DFT results

Formula, Case, Theory, Remark, C_Q(¹⁷O) [MHz]
amorphous InGaZnO4, "O atom (bonded to 3 In at 2.06 to 2.13 Å), defect-free, quenched sample 7", LAK on r2SCAN geometries, "such values missed their lab check; a learned potential made the glass; the sign means little, as η is near 1", 4.33